Calculated properties

r2SCAN predicts that Fe5Ni4 (I4/mmm) has a mean atomic volume of 11 Å³ per atom. r2SCAN predicts that SrBeSi (P63/mmc) has a theoretical density of 3.19 g/cm3, an E_coh of 3.75 eV atom⁻¹ and a N(EF) of 0.22 per eV per atom. r2SCAN predicts that V2Mo3O14 (P21/m) has an enthalpy of formation of -2.2 eV atom⁻¹. HSE06 with spin-orbit coupling gives Cu2ZnSiSe4 (P-42m) a computed energy band gap of 1.1 eV. As measured, Cu2ZnSiSe4 (orthorhombic, wurtzite-derived, Pmn21) has a band gap of 2.2 eV. r2SCAN predicts that KLaMg3TiSb2TeO15 (P-3) has a computed min. direct gap of 2.96 eV. r2SCAN+rVV10 predicts that ilmenite-type NiMnO3 has an enthalpy of formation of -1.8 eV atom⁻¹. LDA gives Mg2Rh2Hg (Cmcm) a mean atomic volume of 15 Å³ per atom. G₀W₀@r2SCAN predicts that TlGa5O8F2 (C2/m) has a computed G₀W₀ quasiparticle band gap of 2.69 eV. r2SCAN predicts that Cd3(SH)S2Cl (C2/c) has a mean atomic volume of 24 Å³ per atom. r2SCAN gives the (4-3-11) surface of Zr3Pt4 (R-3) (remark: perhaps lowered by a distortion) a specific surface energy of 1.7 J/m^2. r2SCAN+rVV10 gives CaTeO3 (Pca21) a magnetic moment per atom of 0.0 μB/atom. r2SCAN+rVV10 gives NaLaTi2Bi2O2 (P4/nmm) a theoretical density of 7.21 g/cm3, an E_coh of 5.08 eV atom⁻¹ and a N(EF) of 0.07 per eV per atom. r2SCAN predicts that CaRh2Ga2 (Fddd) has a theoretical density of 6.67 g/cm3, a signed distance to the hull of all other phases (positive above) of 22 meV/atom, an E_coh of 4.48 eV atom⁻¹ and a N(EF) of 0.08 per eV per atom. r2SCAN gives ZnSc3InGa4TiO15 (C2) (remark: without LO-TO splitting) a highest Γ-point phonon frequency of 843 cm-1. r2SCAN+rVV10 gives Tl2InSe3 (Ibam) a magnetic moment per atom of 0.0 μB/atom. r2SCAN gives Ti4VAl10Ge5 (I4/m) a site magnetic moment (max.) of 1.31 μB, a Js of 0.06 T, an abs((N_↑ − N_↓)/(N_↑ + N_↓)) at EF of 21 % and an E(lowest non-FM order) − E(FM) of 28 meV per magnetic atom.